Calculated properties

Task: estimate the rVV10 result for a sheet of BN in P-6m2 (3 layers).
Answer: ionization energy 5.8 eV

Q: What does LDA give for cubic AlRe₃ in Fm3̄m?
A: The volume is 14 Å³ per atom.

Task: estimate the HSE03 result for a sheet of SnGeBi₄Se₈ (remark: doubtful).
Answer: ionization energy 5.9 eV

Task: estimate the LDA result for the (110) surface plane of chalcopyrite-type zinc germanium phosphide (d_slab = 3.8 Å).
Answer: electron affinity 4.5 eV
Experimentally, ZnGeP2 (I-42d) has an electron affinity of 3.58 eV.

Task: estimate the PBEsol result for substitutional Nb on the Ti site (Nb_Ti) in monoclinic TiPdSi₂ in P2₁/m (x_Nb = 12.5%).
Answer: lattice constant a 4.864 Å, lattice constant b 3.516 Å, lattice constant c 6.893 Å, mean distance from the doped site to its 7 nearest neighbours 2.643 Å and change in volume per atom 0.174 %

Task: estimate the LDA result for substitutional Al on the Ge site (Al_Ge) (site 2 of 2) in monoclinic Ge₃SiO₈ in C2 (1-in-6 replacement).
Answer: calculated widest gap near the Fermi level 3.690 eV and calculated gap between filled and empty levels 0.043 eV

Task: estimate the PBEsol result for monoclinic KAgNa₂Ti₂O₆ in C2.
Answer: calculated band gap 1.8 eV

Task: estimate the PBE+D3(BJ) result for a neutral missing Si atom (v_Si) (site 1 of 2) in orthorhombic silicon diphosphide in Pbam (48-atom supercell).
Answer: mean outward shift of the defect site's first shell of neighbours -0.283 Å and largest shift of a host atom 1.197 Å

Task: estimate the r2SCAN result for the (010) surface plane of orthorhombic PtPdSi₂ in Pmc2₁ (d_slab = 12.0 Å).
Answer: density of states within about 0.2 eV of the Fermi level 0.460 states/eV per atom

Task: estimate the PBEsol result for the (001) surface plane of tetragonal lithium aluminate in P4₁2₁2 (d_slab = 6.3 Å).
Answer: electron affinity 2.5 eV

Task: estimate the PBEsol result for substitutional O on the C site (O_C) in trigonal HfNb₂CN₂ in P3̄m1 (1-in-4 replacement).
Answer: lattice constant a 3.144 Å, lattice constant c 7.723 Å, mean distance from the doped site to its 6 nearest neighbours 2.372 Å and change in volume per atom 0.421 %

Q: What does PET-MAD-S 1.6 (machine-learned potential) give for rhombohedral GaAlS₃ in R3̄?
A: The formation energy is -0.9 eV per atom.

Q: What does GFN1-xTB (tight binding) give for Zr substituting for Ti (6-fold site) in TiO in P-62m (1 in 18)?
A: The density of states within about 0.4 eV of the Fermi level is 1.178 states/eV per atom.

Task: estimate the HSE06 result for the (100) surface plane of argutite (germanium dioxide) (d_slab = 6.7 Å).
Answer: electron affinity 6.0 eV

Q: What does HSE06@PBE give for neutral antisite Sb on the Bi sublattice (Sb_Bi) (site 3 of 3) in a sheet of Bi₃SbTe₆ (20-atom supercell) (remark: doubtful)?
A: The calculated widest gap near the Fermi level is 1.154 eV.

Q: What does PBE give for cubic SrPbTi₂O₆ in Fm3̄m?
A: The density is 6.527 g/cm³, the mean distance to the nearest neighbour is 2.142 Å, the lattice constant a is 7.911 Å, the mean distance from Sr to its 12 nearest neighbours is 2.797 Å and the mean distance from Pb to its 12 nearest neighbours is 2.797 Å.